Calculated properties

Crystal	Symmetry	Case	Method	Electronic DOS in a window of about ±0.2 eV centered on the Fermi energy [states/eV per atom]
ZrPd3	I4/mmm	(100) surface, 4.0 Å film	r2SCAN+rVV10	0.726
Ti3Fe2Ga	P4/mmm	(110) surface, 4.1 Å film	GGA-PBEsol	0.847
ScNiGa2	Cmcm	(010) surface, 18.9 Å film	vdW-DF3-opt1	0.510
TiSiSb	P4/nmm	(100) surface, 5.4 Å film	vdW-DF-cx	0.802